Simulation summary

| formula | space group | system | expt. | theory | remark | result |
|---|---|---|---|---|---|---|
| CaCuAs | I4$_{1}$md, #109 | - | - | hybrid DFT (HSE06) | - | density of states N(E) averaged over approximately E$_{F}$ ± 0.2 eV 0.101 states/eV per atom |
| HfTa$_{4}$Si$_{3}$ (100) | I4/mcm, #140 | 10.0-Å-thick slab | - | WC | - | work function 4.28 eV |
| Cs$_{2}$SrCdAs$_{2}$ | P$\bar{4}$m2, #115 | Ra atom occupying a Cs lattice site, site fraction 1/8 | - | PBEsol+SOC | - | energy of substitution -0.04 eV |
| W$_{3}$Mo$_{8}$ | C2/m, #12 | Ta atom occupying a Mo lattice site (site 4 of 4), site fraction 1/24 | - | DFT (PBEsol) | - | density of states N(E) averaged over approximately E$_{F}$ ± 0.4 eV 0.573 states/eV per atom |
| LiNbO3-type ZnGeO$_{3}$ | R3c, #161 | In atom occupying a Ge lattice site, site fraction 1/8 | - | DFT (r2SCAN) | - | a-axis length 5.051 angstrom; c 13.33 angstrom; average distance from the dopant site to its 6 nearest neighbors 2.117 angstrom; per-atom volume change ΔV/V$_{0}$ 3.549 % |
| K$_{2}$CrOF$_{5}$ | C2/c, #15 | neutral K monovacancy, 36-site supercell | - | DFT (r2SCAN) | - | total spin moment m$_{s}$ of the cell 3 Bohr magnetons; largest local magnetic moment (spin contribution) 0.781 Bohr magnetons |
| TiRuSi (010) | Pnma, #62 | 5.9-Å-thick slab | - | hybrid DFT (HSE06) | doubtful: it includes the strain energy of another functional's geometry | surface formation energy 2.78 J m-2 |
| KAg$_{2}$VO$_{4}$ | I$\bar{4}$2m, #121 | - | - | DFT (r2SCAN) | - | E$_{f}$ -1.64 eV/atom |
| Ga5P3As2 | C2 | (100) surface, 8.7 Å film | GaP0.6As0.4 (alloy, F-43m): smallest direct gap 2.16 eV (polycrystal, 1e+17 carriers per cm³, 300 K, electroreflectance) | DFT (r2SCAN) | - | computed minimum direct band gap 1.320 eV |
| ScBiO$_{3}$ | R$\bar{3}$, #148 | neutral Bi on the Sc site, supercell size: 30 atoms, reference: pure elements | - | vdW-DF3-opt2 | - | formation enthalpy 6.38 eV |
| Na$_{3}$Cu$_{3}$P$_{2}$Se$_{7}$S | P1, #1 | - | - | HSEsol | - | computed band-gap energy 2.09 eV |
| LaSeO | Cmce, #64 | - | - | DFT (PBEsol) | doubtful | hole effective mass m$_{h}$* harmonically averaged over directions 0.554 m_0 |